Calculated properties

Crystal & Case & Functional & Remark & Surface formation energy (mean of both faces, relative to the crystal and free H2O at 0 K) [J/m^2] \\
\hline
free-standing (10$\bar{1}$0) film of hexagonal La$_2$O$_3$, space group P-3m1, 4 cation layers thick & 3.9 × 3.9 × 6.1 Å cell setting, 2×1 lateral supercell, uptake of 5 H$_2$O per 48 Å² of each surface & r2SCAN+rVV10 & this method missed its lab check & -1.15 \\